DFT results

[r²SCAN] Al2Ag2Se3S (C2): rms displacement along one axis at 298 K (Ag) = 0.177 Å, rms displacement along one axis at 298 K (Al) = 0.107 Å, rms displacement along one axis at 298 K (Se) = 0.118 Å, rms displacement along one axis at 298 K (S) = 0.116 Å
[r²SCAN] AuCuCa2As2 (P-6m2), 197Au nuclear gamma resonance (NGR) spectrum: quadrupole splitting (Au) = 5.32 mm/s, field gradient Vzz (Au) = 50.1 ×10²¹ V/m², field gradient's asymmetry (Au) = 0.00
[r2SCAN+SOC] Ir9NiCr2 (P4/mmm): magnetic anisotropy constant = -3.80 MJ/m³, magnetic anisotropy energy = -1.3 meV per magnetic atom
[r²SCAN] Pt3HfLa2Ge4 (P-4m2): shear modulus = 29.7 GPa, Young's modulus = 82.7 GPa, Poisson ratio = 0.39, universal anisotropy index = 0.87
[r²SCAN] RhFeS4 (P21/c): Curie temperature = 161 K, mean field temperature = 173 K, Curie Weiss temperature = 173 K, magnon bandwidth = 117 meV
[r²SCAN] Gd3Ga5O12 (Ia-3d), at 600 K: lattice thermal conductivity in 100 nm grains = 2.4 W/(m K), isochoric heat capacity = 3.25 MJ/(m³ K), heat capacity weighted anharmonic linewidth percent of frequency = 4.1, cubic forces at classical thermal displacements percent of harmonic = 21
[r²SCAN] Zn3Mg2SeS4 (I-4m2): rms displacement along one axis at 0 K (Mg) = 0.059 Å, rms displacement along one axis at 0 K (Zn) = 0.048 Å, rms displacement along one axis at 0 K (Se) = 0.046 Å, rms displacement along one axis at 0 K (S) = 0.051 Å
[r2SCAN+U+rVV10] Co3K6Cl14 (P1): magnetisation = 0.093 T
[r²SCAN] Fe12As5 (R32): width of hyperbolic range = 0.00 eV
[r²SCAN] Mg contact to AlGaAs2 (001): interface energy = -0.04 J/m²
[r²SCAN] Zn2AuZr2 (P4/mbm): quadrupole coupling size (Au) = 212 MHz, highest NQR line (Au) = 106 MHz
[r2SCAN with HSE06 band edges] Hf2Na5F13 (C2/m), Ta_Hf, at the chemical potential limit most favorable to the defect: formation energy with Fermi level in mid gap = -1.15 eV